DFT results

| Compound | System | Functional | Remark | Energy to remove a neutral Hf atom to infinity without relaxation [eV] |
|---|---|---|---|---|
| rearranged form of bare monoclinic HfO2(001), then modified (O replaced by 2 F: 2.8 per nm²) | recoil ejection of Hf from the surface, kick along the outward normal to the Hf atom, which has 4 Hf-O and 2 Hf-F bonds to the surface and lies 1.21 Å below the highest atom, 1.06 nm² cell at 0 K | r²SCAN+rVV10 on r²SCAN geometries | not checked against measurements | 25.86 |